ZrTa [P4/nmm] (on the lattice of ZrMo) was studied in DFT-LDA, where its calculated band gap equals 0.00 eV.